Simulation summary

Crystal, Space group, System, Functional, Cell volume per atom [Å³/atom]
CoNi3Si8, Cmmm, -, PET-OMat-S (machine-learned potential), 13.1
SnCdPSb, No. 160, P = 2 GPa, SevenNet-0 (machine-learned potential), 29.4